PET-OMAD-S (machine-learned potential) gives Cd5OSe4 in I-4m2 an elastic constant C44 of 16.84 GPa, a Poisson's ratio (Hill average) of 0.390, a longitudinal speed of sound in a polycrystal of 3.595 km/s, a transverse speed of sound in a polycrystal of 1.525 km/s and an elastic Debye temperature of 175.3 K.

MACE-MPA-0 (machine-learned potential) gives Ba2RuSnO6 in P4/mmm an elastic constant C44 of 78.01 GPa, a Poisson's ratio (Hill average) of 0.278, a longitudinal speed of sound in a polycrystal of 5.885 km/s, a transverse speed of sound in a polycrystal of 3.265 km/s and an elastic Debye temperature of 448.0 K.